{"compound": "Sr3BiAs", "space_group": "Pmmn", "method": "r²SCAN+rVV10", "ω_max [1/cm]": 184, "highest zone-centre LO frequency [1/cm]": 184, "average phonon frequency [1/cm]": 99, "θ_D (from mean phonon frequency) [K]": 191, "largest gap in the vibrational density of states (VDOS) [1/cm]": 0, "ZPE [meV atom⁻¹]": 18.5}
{"compound": "Cu2HfTe2Se", "space_group": "C2/m", "method": "DFT-r2SCAN", "ω_max [1/cm]": 224, "highest zone-centre LO frequency [1/cm]": 222, "average phonon frequency [1/cm]": 129, "θ_D (from mean phonon frequency) [K]": 247, "largest gap in the vibrational density of states (VDOS) [1/cm]": 13, "ZPE [meV atom⁻¹]": 23.9}
{"compound": "Ba3Ga2N4", "space_group": "Pnna", "method": "DFT-r2SCAN", "ω_max [1/cm]": 611, "highest zone-centre LO frequency [1/cm]": 611, "average phonon frequency [1/cm]": 257, "θ_D (from mean phonon frequency) [K]": 494, "largest gap in the vibrational density of states (VDOS) [1/cm]": 33, "ZPE [meV atom⁻¹]": 47.8}
{"compound": "Ba2OS", "space_group": "Pmn21", "method": "r²SCAN+rVV10", "ω_max [1/cm]": 356, "highest zone-centre LO frequency [1/cm]": 356, "average phonon frequency [1/cm]": 153, "θ_D (from mean phonon frequency) [K]": 293, "largest gap in the vibrational density of states (VDOS) [1/cm]": 11, "ZPE [meV atom⁻¹]": 28.4}